Simulation summary

According to MS1, the Ni-Au-Ga compound Ni2AuGa (P4/mmm, no. 123) has an electronic density of states near the Fermi level (within about 0.4 eV) of 0.629 states/eV per atom.

At the optB88-vdW level, a neutral Pt antisite on the Ga site (5-fold site) in Y-Pt-Cu-Ga compound Y2PtCu4Ga3 (P-4m2, no. 115) (periodic cell with 30 atoms) shows an electronic density of states near the Fermi level (within about 0.4 eV) of 0.515 states/eV per atom.

According to GGA-PBEsol, the Cu-Zn-Al compound Cu6Zn5Al (Cmmm, no. 65) has an electronic density of states near the Fermi level (within about 0.4 eV) of 0.231 states/eV per atom, a Hill shear modulus of 47.42 GPa, a VRH Young's modulus of 127.5 GPa, a Poisson's ratio ν_H in the Hill approximation of 0.345, a speed of sound (longitudinal, polycrystalline) of 4.936 km/s and a transverse wave speed c_T in a polycrystalline solid of 2.402 km/s.

At the r2SCAN meta-GGA level, a Se dopant on an O site in barium copper oxide (BaCuO2) (P4/mmm, no. 123) (substituted fraction x = 1/16) shows an electronic density of states near the Fermi level (within about 0.4 eV) of 0.260 states/eV per atom.

According to BEEF-vdW, the Ir-Cu-Zn compound IrCuZn6 (Pmm2, no. 25) has an electronic density of states near the Fermi level (within about 0.4 eV) of 0.295 states/eV per atom.

According to r2SCAN meta-GGA, Sn substituting for In (next to 4 In and 8 Ti) in Ti5In3 (Cmmm) (1 in 12) has an electronic density of states near the Fermi level (within about 0.4 eV) of 1.133 states/eV per atom.

At the r2SCAN meta-GGA level, the V-Ni-Ga compound VNi2Ga (P6_3/mmc, no. 194) shows an electronic density of states near the Fermi level (within about 0.4 eV) of 0.732 states/eV per atom.

At the HSE06 hybrid DFT level, a neutral Zn vacancy in La-Pd-Cu-Zn compound LaPdCuZn (R3m, no. 160) (periodic cell with 32 atoms) shows an electronic density of states near the Fermi level (within about 0.4 eV) of 0.470 states/eV per atom.

At the HSE06 hybrid DFT level, a Ga dopant on a Sb site in Hf2GeSb (R3m, no. 160) (substituted fraction x = 1/13) shows an electronic density of states near the Fermi level (within about 0.4 eV) of 0.425 states/eV per atom.

At the OFR2 level, a neutral Fe antisite on the Rh site in Fe-Rh compound Fe7Rh (Im-3m, no. 229) (periodic cell with 32 atoms) shows an electronic density of states near the Fermi level (within about 0.4 eV) of 0.951 states/eV per atom, a spin polarization near E_F of -8.84 %, a net spin magnetisation per cell of 76.21 Bohr magnetons and a maximum site-projected spin moment of 2.664 Bohr magnetons.

According to r²SCAN+SOC, the W-Ni-Pt compound W4Ni11Pt (I-42m, no. 121) has an electronic density of states near the Fermi level (within about 0.4 eV) of 0.359 states/eV per atom.

According to r2SCAN meta-GGA, the Ag-Cu compound Ag6Cu (Fmmm, no. 69) has an electronic density of states near the Fermi level (within about 0.4 eV) of 0.250 states/eV per atom.

At the GGA-PBEsol level, the Lu-Ti-Co compound LuTi7Co8 (Fd-3m, no. 227) (large pair separation) shows an electronic density of states near the Fermi level (within about 0.4 eV) of 1.064 states/eV per atom, a spin polarization near E_F of 8.42 %, a maximum site-projected spin moment of 0.779 Bohr magnetons and a pair interaction energy (negative = attractive) of 0.202 eV.

According to optB88-vdW, an Ir dopant on an Al site in Pd-Al compound PdAl (P2_13, no. 198) (substituted fraction x = 1/16) has an electronic density of states near the Fermi level (within about 0.4 eV) of 0.373 states/eV per atom.

At the r²SCAN+rVV10 level, Zn substituting for Mg in MgNbGa2 (P4/mmm) (1 in 8) shows an electronic density of states near the Fermi level (within about 0.4 eV) of 0.471 states/eV per atom.

At the r²SCAN+SOC level, Ta6CN2 (P-3m1, no. 164) shows an electronic density of states near the Fermi level (within about 0.4 eV) of 0.382 states/eV per atom.

According to vdW-DF-C09, a neutral native Ti interstitial in Ti-Co compound Ti5Co3 (P6_3/mcm, no. 193) (periodic cell with 32 atoms) has an electronic density of states near the Fermi level (within about 0.4 eV) of 0.992 states/eV per atom.

According to HSEsol, a neutral Ag vacancy (site 2 of 5) in Ag12InSn3 (P4/mmm) (32-atom cell) has an electronic density of states near the Fermi level (within about 0.4 eV) of 0.297 states/eV per atom.

At the r2SCAN meta-GGA level, scandium tantalum sulfide (Sc4TaS2) (Cmcm, no. 63) shows an electronic density of states near the Fermi level (within about 0.4 eV) of 0.781 states/eV per atom, a Hill shear modulus of 43.01 GPa, a VRH Young's modulus of 111.2 GPa, a Poisson's ratio ν_H in the Hill approximation of 0.292, a speed of sound (longitudinal, polycrystalline) of 5.430 km/s and a transverse wave speed c_T in a polycrystalline solid of 2.943 km/s.

At the LAK level, AuSO4 (I-4, no. 82) (remark: doubtful: the average over energy may be far from the value at the Fermi level itself, and can even change the other way) shows an electronic density of states near the Fermi level (within about 0.4 eV) of 0.421 states/eV per atom.

According to HSE12s, a neutral Mo vacancy in MoSi3C4 (Pmm2, no. 25) (periodic cell with 32 atoms) has an electronic density of states near the Fermi level (within about 0.4 eV) of 0.197 states/eV per atom.

According to GGA-PBEsol, a Zn dopant on a Cu site (site 1 of 3) in Au-Cu compound Au3Cu5 (Cmmm, no. 65) (substituted fraction x = 1/20) has an electronic density of states near the Fermi level (within about 0.4 eV) of 0.281 states/eV per atom.

According to r2SCAN meta-GGA, In substituting for Ga in NiGa4Al (I4/mcm) (1 in 16) (remark: doubtful) has an electronic density of states near the Fermi level (within about 0.4 eV) of 0.202 states/eV per atom.

According to GGA-PBEsol, a Mn dopant on a Co site in uranium cobalt germanide (UCo2Ge2) (I4/mmm, no. 139) (substituted fraction x = 1/10) (remark: doubtful) has an electronic density of states near the Fermi level (within about 0.4 eV) of 1.699 states/eV per atom, a spin polarization near E_F of 55.25 %, a net spin magnetisation per cell of 11.52 Bohr magnetons and a maximum site-projected spin moment of 1.593 Bohr magnetons.

At the HSE06 hybrid DFT level, Mg5Pt3 (P-1) shows an electronic density of states near the Fermi level (within about 0.4 eV) of 0.296 states/eV per atom.

At the SCAN+rVV10 level, a Na dopant on a W site in tungsten aluminum oxide (WAlO4) (Cmmm, no. 65) (substituted fraction x = 1/4) shows an electronic density of states near the Fermi level (within about 0.4 eV) of 0.127 states/eV per atom.

At the HSE06 hybrid DFT level, a Sn dopant on a Ga site in Sc-Ag-Ga compound Sc2AgGa (P4/mmm, no. 123) (substituted fraction x = 1/8) shows an electronic density of states near the Fermi level (within about 0.4 eV) of 0.484 states/eV per atom.

According to r2SCAN meta-GGA, the Pd-Au-Ag compound PdAu12Ag3 (P4/mmm, no. 123) has an electronic density of states near the Fermi level (within about 0.4 eV) of 0.295 states/eV per atom.

At the r²SCAN+SOC level, a neutral As antisite on the P site in ordered AlP0.5As0.5 (R-3m, no. 166) (periodic cell with 32 atoms) shows an electronic density of states near the Fermi level (within about 0.4 eV) of 0.280 states/eV per atom.

According to r2SCAN meta-GGA, the Hf-Ru-Ga compound HfRuGa5 (P4/mmm, no. 123) has an electronic density of states near the Fermi level (within about 0.4 eV) of 0.335 states/eV per atom.

According to HISS, the Hf-Co-Ga compound HfCo6Ga5 (Cmmm, no. 65) has an electronic density of states near the Fermi level (within about 0.4 eV) of 0.320 states/eV per atom, a spin polarization near E_F of -38.31 % and a maximum site-projected spin moment of 1.443 Bohr magnetons.

According to GAM, a S dopant on a N site in zirconium indium nitride (Zr3InN2) (P6_3/mmc, no. 194) (substituted fraction x = 1/12) has an electronic density of states near the Fermi level (within about 0.4 eV) of 0.420 states/eV per atom.